C2GaZr3 (P63/mmc), dilute limit of W doping by r2SCAN → heat of solution of W 0.41 eV, heat of solution of W at saturation 0.41 eV, change of volume by one atom of W -9.1 Å³
BRu (P-6m2), dilute limit of W doping by r2SCAN → heat of solution of W 0.84 eV, heat of solution of W at saturation 1.24 eV, change of volume by one atom of W 2.8 Å³
hexagonal B2Ti, dilute limit of W doping by r2SCAN → heat of solution of W -1.06 eV, heat of solution of W at saturation 0.05 eV, change of volume by one atom of W -0.2 Å³
Zr4CN3 (R-3m), dilute W solute by r2SCAN → heat of solution of W 0.87 eV, heat of solution of W at saturation 1.22 eV, change of volume by one atom of W -5.0 Å³
theta-NTa, dilute limit of W doping by r2SCAN → heat of solution of W 0.27 eV, heat of solution of W at saturation 0.27 eV, change of volume by one atom of W -1.6 Å³
Ti8N5 (P-4m2), dilute W solute by r2SCAN → heat of solution of W 1.39 eV, heat of solution of W at saturation 1.41 eV, change of volume by one atom of W -0.8 Å³
CN3Ti4 (R-3m), dilute limit of W doping by r2SCAN → heat of solution of W 0.49 eV, heat of solution of W at saturation 0.85 eV, change of volume by one atom of W 0.9 Å³
Fe2Ir3 (R-3m), dilute W solute by r2SCAN → heat of solution of W -0.41 eV, heat of solution of W at saturation 0.97 eV, change of volume by one atom of W 2.1 Å³